At the DFT-PBEsol level, hexagonal La$_{2}$O$_{2}$S (at 2 GPa) shows a relative volume change of -1.770 %.
According to GW (G0W0 from PBE), zinc-blende CdSe (space group F$\bar{4}$3m) has a computed min. direct gap of 1.278 eV. Experiment gives it a band gap of 1.7 eV (sphalerite, 300 K, direct).